Simulation summary

Compound & Symmetry & Case & Theory & Volume per atom [Å³/atom] \\
\hline
Sc2NbO5 & Pnnm & no spin & r2SCAN meta-GGA & 13.0 \\
orthorhombic palladium boride Pd$_3$B$_2$ & Pbcn, orthorhombic & - & r2SCAN meta-GGA & 11.9 \\